According to r2SCAN, Ca2Pt3AlGe4 (P-4m2, #115) has a λ_dip (reflectance) of 460 nm and a minimum reflectance of the dip of 36 %.
According to r2SCAN, CaNi2Sn (P6_3/mmc, #194) has a λ_dip (reflectance) of 580 nm and a minimum reflectance of the dip of 42 %.
At the r2SCAN level, CaLaAgSn (F-43m, #216) shows a λ_dip (reflectance) of 670 nm and a minimum reflectance of the dip of 44 %.
At the r2SCAN level, Sr2RhSi (Amm2) shows a λ_dip (reflectance) of 540 nm and a minimum reflectance of the dip of 49 %.
At the r2SCAN level, Yb2MgSi2 (P4/mbm, #127) shows a λ_dip (reflectance) of 600 nm and a minimum reflectance of the dip of 39 %.
At the r2SCAN level, Ba6Ag5Zn (Cmmm, #65) shows a λ_dip (reflectance) of 630 nm and a minimum reflectance of the dip of 24 %.
At the r2SCAN level, SrCoGe3 (I4mm, #107) shows a λ_dip (reflectance) of 400 nm and a minimum reflectance of the dip of 44 %.
At the r2SCAN level, LaYAgIn (F-43m, #216) shows a λ_dip (reflectance) of 520 nm and a minimum reflectance of the dip of 49 %.
According to r2SCAN, Ba2PdZn6Al (R-3m, #166) has a λ_dip (reflectance) of 600 nm and a minimum reflectance of the dip of 57 %.
According to r2SCAN, HfTi3C2 (P-3m1) has a λ_dip (reflectance) of 560 nm and a minimum reflectance of the dip of 35 %.
According to r2SCAN, Ti4TaRh5 (P4/mmm, #123) has a λ_dip (reflectance) of 480 nm and a minimum reflectance of the dip of 49 %.
At the r²SCAN+rVV10 level, BaRuGe (P4/nmm, #129) shows a λ_dip (reflectance) of 410 nm and a minimum reflectance of the dip of 36 %.
According to r2SCAN, Sc4SbTeSe2 (P2/m) has a λ_dip (reflectance) of 520 nm and a minimum reflectance of the dip of 28 %.
At the r2SCAN level, Nd2Zn17 (R-3m, #166) shows a λ_dip (reflectance) of 560 nm and a minimum reflectance of the dip of 59 %.
According to r2SCAN, ZrNi2P2 (P-3m1, #164) has a λ_dip (reflectance) of 480 nm and a minimum reflectance of the dip of 42 %.
According to r2SCAN, NaCu4Sb2 (R-3m, #166) has a λ_dip (reflectance) of 660 nm and a minimum reflectance of the dip of 39 %.
At the r2SCAN level, Cr2IrAl2B2 (Cmmm, #65) shows a λ_dip (reflectance) of 600 nm and a minimum reflectance of the dip of 46 %.
At the r2SCAN level, NbBe3 (R-3m, #166) shows a λ_dip (reflectance) of 490 nm and a minimum reflectance of the dip of 51 %.
According to r2SCAN, YMgCuAg (F-43m, #216) has a λ_dip (reflectance) of 480 nm and a minimum reflectance of the dip of 28 %.
At the r2SCAN level, SrSi (Pnma, #62) shows a λ_dip (reflectance) of 490 nm and a minimum reflectance of the dip of 32 %.
At the r2SCAN level, CaZnGe (Pnma, #62) shows a λ_dip (reflectance) of 620 nm and a minimum reflectance of the dip of 50 %.
According to r2SCAN, Sr2CeIrO6 (P2_1/c, #14) has a λ_dip (reflectance) of 540 nm and a minimum reflectance of the dip of 13 %.
At the r2SCAN level, Fe2CoGaN (P4/mmm, #123) shows a λ_dip (reflectance) of 500 nm and a minimum reflectance of the dip of 44 %.
According to r2SCAN, ZrCoIrIn (F-43m, #216) has a λ_dip (reflectance) of 670 nm and a minimum reflectance of the dip of 40 %.